Calculated properties

Tl3GeTe3 (R-3, no. 148), temperature: 300 by derived from AMSET without the carriers' screening of phonons (r²SCAN's bands fitted to HSE06's, with spin-orbit coupling), and from the phonons' Boltzmann equation (r²SCAN+rVV10) -> ZT_max (p-type, T = 600 K, κ_ph scaled from 300 K) 1.65
Hg2WO4 (C2/c, no. 15), temperature: 300 by derived from AMSET without the carriers' screening of phonons (r²SCAN's bands fitted to HSE06's, with spin-orbit coupling), and from the phonons' Boltzmann equation (r²SCAN+U+rVV10) -> ZT_max (p-type, T = 600 K, κ_ph scaled from 300 K) 0.16
CuAgP4 (P21), temperature: 300 by derived from AMSET without the carriers' screening of phonons (r²SCAN's bands fitted to HSE06's, with spin-orbit coupling), and from the phonons' Boltzmann equation (r²SCAN) -> ZT_max (p-type, T = 600 K, κ_ph scaled from 300 K) 4.11
BaAu2S2 (I41/amd), temperature: 300 by derived from AMSET without the carriers' screening of phonons (r²SCAN's bands fitted to HSE06's, with spin-orbit coupling), and from the phonons' Boltzmann equation (r²SCAN+rVV10) -> ZT_max (p-type, T = 600 K, κ_ph scaled from 300 K) 0.4
RuP4 (C2/c, no. 15), temperature: 600, bands: hse06, carriers: holes, doping: 19 by derived from AMSET without the carriers' screening of phonons (r²SCAN's bands fitted to HSE06's, with spin-orbit coupling), and from the phonons' Boltzmann equation (r²SCAN) -> ZT_max (p-type, T = 600 K, κ_ph scaled from 300 K) 0.3
ordered Hg0.5Zn0.5Te (I-42d, no. 122), temperature: 300 by derived from AMSET without the carriers' screening of phonons (r²SCAN's bands fitted to HSE06's, with spin-orbit coupling), and from the phonons' Boltzmann equation (r²SCAN) -> ZT_max (p-type, T = 600 K, κ_ph scaled from 300 K) 0.86
CsNbMoTe4 (Pbcm, no. 57), temperature: 300 by derived from AMSET without the carriers' screening of phonons (r²SCAN's bands fitted to HSE06's, with spin-orbit coupling), and from the phonons' Boltzmann equation (r²SCAN) -> ZT_max (p-type, T = 600 K, κ_ph scaled from 300 K) 0.33
Ga2Te5 (Pnnm, no. 58) by derived from AMSET without the carriers' screening of phonons (r²SCAN's bands fitted to HSE06's, with spin-orbit coupling), and from the phonons' Boltzmann equation (r²SCAN+rVV10) -> ZT_max (p-type, T = 600 K, κ_ph scaled from 300 K) 0.3
ordered RbGa0.5Al0.5Sn2 (Cc, no. 9), temperature: 300 by derived from AMSET without the carriers' screening of phonons (r²SCAN's bands fitted to HSE06's, with spin-orbit coupling), and from the phonons' Boltzmann equation (r²SCAN) -> ZT_max (p-type, T = 600 K, κ_ph scaled from 300 K) 2.70
LuCuO3 (Pnma, no. 62) by derived from AMSET without the carriers' screening of phonons (r²SCAN's bands fitted to HSE06's, with spin-orbit coupling), and from the phonons' Boltzmann equation (r²SCAN+U) -> ZT_max (p-type, T = 600 K, κ_ph scaled from 300 K) 0.060
beta-InSe by derived from AMSET without the carriers' screening of phonons (r²SCAN's bands fitted to HSE06's, with spin-orbit coupling), and from the phonons' Boltzmann equation (r²SCAN+rVV10) -> ZT_max (p-type, T = 600 K, κ_ph scaled from 300 K) 0.12
SbSiTe3 (R-3, no. 148), temperature: 300 by derived from AMSET without the carriers' screening of phonons (r²SCAN's bands fitted to HSE06's, with spin-orbit coupling), and from the phonons' Boltzmann equation (r²SCAN+rVV10) -> ZT_max (p-type, T = 600 K, κ_ph scaled from 300 K) 0.72
Cu3Au3Ta2Te8 (R3m), temperature: 600, bands: hse06, carriers: holes, doping: 19 by derived from AMSET without the carriers' screening of phonons (r²SCAN's bands fitted to HSE06's, with spin-orbit coupling), and from the phonons' Boltzmann equation (r²SCAN+rVV10) -> ZT_max (p-type, T = 600 K, κ_ph scaled from 300 K) 1.19
Cu2ZnSiSe2S2 (C2, no. 5) by derived from AMSET without the carriers' screening of phonons (r²SCAN's bands fitted to HSE06's, with spin-orbit coupling), and from the phonons' Boltzmann equation (r²SCAN) -> ZT_max (p-type, T = 600 K, κ_ph scaled from 300 K) 0.32
CsCu3O2 (P-3m1), temperature: 300 by derived from AMSET without the carriers' screening of phonons (r²SCAN's bands fitted to HSE06's, with spin-orbit coupling), and from the phonons' Boltzmann equation (r²SCAN+U) -> ZT_max (p-type, T = 600 K, κ_ph scaled from 300 K) 0.36
Ga2Te3 (Cc, no. 9), temperature: 300 by derived from AMSET without the carriers' screening of phonons (r²SCAN's bands fitted to HSE06's, with spin-orbit coupling), and from the phonons' Boltzmann equation (r²SCAN+rVV10) -> ZT_max (p-type, T = 600 K, κ_ph scaled from 300 K) 0.25